First-principles data

ordered ThHf0.5Zr1.5Se3S3 (P1) by the single-layer tool (HSE06, on r2SCAN+rVV10's structure) → isolated monolayer bandgap (HSE06) 2.24 eV
CdI2-type silicon disulfide by HSE06 → isolated monolayer bandgap (HSE06) 2.23 eV